otherwise clean Si(001)-2×1 with one C atom substituted at the nearest equivalent top-layer site that is not bonded to the site, reaction GeH3* → GeH2* + H* (decomposition of an adsorbed fragment; the group's H moves to a surface Si atom that is three or more bonds from its site, and its Ge atom bonds to a surface Si atom that is bonded to its site) at the two atoms of one dimer (Si-GeH3 and Si-H), surface supercell of 2.36 nm² by r²SCAN+rVV10 (remark: this method missed its lab check on barriers; a bare dimer is flat rather than buckled in some state; a higher saddle may lie on the way; a spin crossing wasn't calculated; a structure isn't fully relaxed) → activation barrier 0.71 eV, reverse barrier 0.79 eV
a-TiO₂ (4.1 OH/nm²), reaction Ru(tmm)(CO)3 → Ru(tmm)(CO)2* + CO (Ru(tmm)(CO)3 = tricarbonyl(trimethylenemethane)ruthenium) at a full inhibitor layer of 3-hexyne (bound by hexyne + H* → C6H11*; 2.7 per nm²), less one molecule per cell,, surface cell area 1.46 nm², p = 10 Pa by transition-state theory on ωB97M-V//r²SCAN+rVV10 (remark: not checked against measurements; an unconfirmed saddle; one patch of a glass that a learned potential made; the separated products may be too high; with estimated vibrations) → log10 of the net rate per site in s⁻¹, ignoring competing reactions (150 °C) -11.3, log10 of the net rate per site in s⁻¹, ignoring competing reactions (250 °C) -9.4, log10 of the net rate per site in s⁻¹, ignoring competing reactions (350 °C) -8.0
one Pd atom on free-standing monolayer 1H-MoS₂ with one S vacancy in the top face, under 4% biaxial tensile strain, binding site reached from above the sheet by r²SCAN+rVV10 (remark: this method missed its lab check) → height above the sheet's mid-plane 1.75 Å
polar orthorhombic (Pca21) ZrO2 with Mo on 12.5% of the cation sites and compensating vacancies on 6.25% of the cation sites, stress-free, one quasi-random Zr26Mo4O64 cell, single domain, axis 1 the long one and 3 along the polarization as counted from fluorite by LDA (remark: not checked against measurements) → elastic constant C44 66 GPa, elastic constant C55 53 GPa, elastic constant C66 89 GPa
W(110), with half a layer of O in threefold hollows (2×1), reaction Hf(NMe2)4 → Hf(NMe2)3* + NMe2* (Hf(NMe2)4 = tetrakis(dimethylamido)hafnium), 1.13 nm² cell by RPBE//r²SCAN+rVV10 (remark: not checked against measurements) → reaction energy (from the separated reactants to the adsorbed products) 0.95 eV
gaseous Sr(O2CH)2, name: bis(formato)strontium by ωB97M-V//ωB97X-D3(BJ) → change in the cation's energy on relaxing from the neutral's geometry (the cation is rearranged) -0.96 eV
clean Mo(110), reaction BuPO3H2 → C4H10O3P* + H* (by C-H scission; BuPO3H2 = butylphosphonic acid), supercell area of 1.12 nm² by r²SCAN+rVV10 (remark: this method missed its lab check on barriers) → activation barrier (from the adsorbed state) 0.75 eV, transition-state energy (relative to the separated reactants) -1.27 eV
alpha-aluminium oxide in R3̄c, #167, Irᵢ, charge -1, atom: O with 3 Al at 1.82 to 2.01 Å, 1 Ir at 1.99 Å and 2 O at 2.17 to 2.32 Å, part of the defect by r²SCAN → Bader charge of O (ground state) -1.44 e, change in the Bader charge of O (from the perfect crystal) 0.23 e